DFT results

Calculations on Au3SbSe4 (P21/m) with r²SCAN+rVV10 yield a density of 8.92 g cm⁻³, an energy relative to the most stable decomposition products of 99 meV per atom and a cohesive energy of 3.18 eV/atom.

Calculations on Li₂Ba₅W₂TeO₁₅ (No. 186) with r²SCAN+U yield a density of 6.91 g cm⁻³.

With r2SCAN, we obtain for YSc₄N₅ (No. 12) a density of 4.67 g cm⁻³, an energy relative to the most stable decomposition products of 41 meV per atom and a cohesive energy of 6.51 eV/atom.

Calculations on Cd2Al4SnGeAs8 (P-42m) with r²SCAN+rVV10 yield a density of 4.77 g cm⁻³, an energy relative to the most stable decomposition products of 14 meV per atom and a cohesive energy of 3.47 eV/atom.

Calculations on V2OCl4 (P-1) with r²SCAN+U+rVV10 yield a density of 3.01 g cm⁻³ and an energy relative to the most stable decomposition products of 62 meV per atom.

With r2SCAN, we obtain for PbIrO₄ (No. 1) a density of 10.08 g cm⁻³, an energy relative to the most stable decomposition products of 102 meV per atom, a cohesive energy of 4.46 eV/atom and a density of states at the Fermi level of 0.30 per eV per atom.

With r2SCAN, we obtain for Ti9SnSi2C6 (P-3m1) a density of 5.02 g cm⁻³, a cohesive energy of 6.48 eV/atom and a density of states at the Fermi level of 0.373 per eV per atom.

With r2SCAN, we obtain for ScTiVN₃ (No. 44) a density of 5.19 g cm⁻³, an energy relative to the most stable decomposition products of 20 meV per atom and a cohesive energy of 6.43 eV/atom.

Calculations on ScAlNb₂Te₆ (No. 2) with r²SCAN+rVV10 yield a density of 5.94 g cm⁻³, an energy relative to the most stable decomposition products of 116 meV per atom, a cohesive energy of 4.32 eV/atom and a density of states at the Fermi level of 0.09 per eV per atom.

Calculations on Fe₁₁O₁₆ (No. 36) with r²SCAN+U yield a density of 4.97 g cm⁻³ and an energy relative to the most stable decomposition products of 34 meV per atom.

Calculations on Nb5Ge4 (Pnma) with r2SCAN yield a density of 8.32 g cm⁻³, an energy relative to the most stable decomposition products of 49 meV per atom, a cohesive energy of 5.75 eV/atom and a density of states at the Fermi level of 0.57 per eV per atom.

With r2SCAN, we obtain for SrLaYBiSe₆ (No. 14) a density of 5.96 g cm⁻³ and a cohesive energy of 4.45 eV/atom.

Calculations on Gd₂W₂O₉ (No. 14) with r2SCAN yield a density of 8.51 g cm⁻³, an energy relative to the most stable decomposition products of 0 meV per atom and a cohesive energy of 6.79 eV/atom.

With r2SCAN, we obtain for Nd2PdPb (Pnma) a density of 8.83 g cm⁻³, an energy relative to the most stable decomposition products of 63 meV per atom and a density of states at the Fermi level of 0.40 per eV per atom.

With r2SCAN, we obtain for Mn3Pd (P4/mmm) a density of 7.61 g cm⁻³, an energy relative to the most stable decomposition products of 18 meV per atom, a cohesive energy of 3.70 eV/atom and a density of states at the Fermi level of 0.55 per eV per atom.

Calculations on Na₄TcSe₅ (No. 2) (ISPIN = 1) with r2SCAN yield a density of 4.11 g cm⁻³, a cohesive energy of 3.11 eV/atom and a density of states at the Fermi level of 0.336 per eV per atom.

Calculations on Zn₃SnSe₅ (No. 156) with r²SCAN+rVV10 yield a density of 5.53 g cm⁻³, an energy relative to the most stable decomposition products of 18 meV per atom, a cohesive energy of 3.13 eV/atom and a density of states at the Fermi level of 0.06 per eV per atom.

Calculations on Cu₂Be₂O₅ (No. 53) with r2SCAN yield a density of 4.48 g cm⁻³, an energy relative to the most stable decomposition products of 126 meV per atom and a cohesive energy of 4.83 eV/atom.

Calculations on Al₂(CO₃)₂(O₂) (No. 55) with r²SCAN+rVV10 yield a density of 2.31 g cm⁻³, an energy relative to the most stable decomposition products of 242 meV per atom and a cohesive energy of 5.67 eV/atom.

Calculations on Ag₂ZnCoS₃ (No. 1) with r²SCAN+rVV10 yield a density of 6.23 g cm⁻³, an energy relative to the most stable decomposition products of 118 meV per atom, a cohesive energy of 3.57 eV/atom and a density of states at the Fermi level of 0.18 per eV per atom.

Calculations on Mg₄BAsSe₄ (No. 29) with r²SCAN+rVV10 yield a density of 4.28 g cm⁻³, an energy relative to the most stable decomposition products of 82 meV per atom and a cohesive energy of 3.86 eV/atom.

With r²SCAN+rVV10, we obtain for Ba₂Zn₄Mn₂As₂Te₅ (No. 119) a density of 5.68 g cm⁻³, an energy relative to the most stable decomposition products of 84 meV per atom and a cohesive energy of 3.27 eV/atom.

With r²SCAN+rVV10, we obtain for CuPtSe₂ (No. 131) a density of 8.38 g cm⁻³, an energy relative to the most stable decomposition products of 94 meV per atom, a cohesive energy of 4.16 eV/atom and a density of states at the Fermi level of 0.38 per eV per atom.

Calculations on Gd₂RuO₅ (No. 14) with r2SCAN yield a density of 8.56 g cm⁻³.